compound; space group; case; functional; remark; result
NiTi austenite; -; at 4 GPa; r2SCAN-L; -; "electronic DOS in a window of about ±0.2 eV centered on the Fermi energy 1.351 states/eV per atom; mean magnitude of the group velocity on the Fermi surface 3.430 10⁵ m/s"
tetragonal Ca2Pd3AgSn4; P-4m2; on the lattice of Ca2Pd3AgGa4; PBEsol; doubtful: the k-mesh, or the interpolation on it, may be too coarse; electronic DOS in a window of about ±0.2 eV centered on the Fermi energy 0.470 states/eV per atom
MoOBr2; C2/m; -; rev-vdW-DF2; -; electronic DOS in a window of about ±0.2 eV centered on the Fermi energy 0.406 states/eV per atom
Hf6Ga2C; P4/mmm; -; r2SCAN-L; -; electronic DOS in a window of about ±0.2 eV centered on the Fermi energy 0.768 states/eV per atom
tetragonal Cs2RbNbOF5; I4mm; +2% biaxial strain in the (100) plane, other dimensions held; LDA; -; "electronic DOS in a window of about ±0.2 eV centered on the Fermi energy 0.542 states/eV per atom; E_strained − E_unstrained 4.712 meV atom⁻¹; average in-plane normal stress (+ tensile, − compressive) 1.792 GPa"
tetragonal ScPt5As; P4/mmm; on the lattice of YPt5As; WC; -; electronic DOS in a window of about ±0.2 eV centered on the Fermi energy 0.254 states/eV per atom
orthorhombic Pt2RhCoAl4; Cmmm; -; SG4; -; electronic DOS in a window of about ±0.2 eV centered on the Fermi energy 0.315 states/eV per atom
NbTe; P63/mmc; -1% biaxial strain in the (11-20) plane; r2SCAN; -; "electronic DOS in a window of about ±0.2 eV centered on the Fermi energy 0.416 states/eV per atom; mean magnitude of the group velocity on the Fermi surface 4.353 10⁵ m/s; E_strained − E_unstrained 3.183 meV atom⁻¹; average in-plane normal stress (+ tensile, − compressive) -2.069 GPa"